Calculated properties

When the (100) IrCuZnGa surface (No. 119) (3.8 Å thick film) is calculated with PBEsol, the density of states N(E) averaged over approximately EF ± 0.2 eV is 0.384 states/eV per atom.
When PtNi6Ge (No. 187) is calculated with PBEsol+DMFT, the largest long-lived d-shell local moment in the paramagnetic state is 0.236 μ_B and the instantaneous d-shell moment (maximum over sites) is 1.033 μ_B.
When the (11-20) surface of Rh2Co5 (R-3m) (6.4 Å film) is calculated with PBEsol, the average distance from each atom to its closest neighbor is 2.384 Å, the film thickness measured between the outermost atomic centers is 5.129 Å and the minimum interatomic distance is 2.309 Å.
When MgV2Cl6 (No. 12) is calculated with r2SCAN+D3(BJ) (remark: not the ground state), the E_form is -1.89 eV atom⁻¹.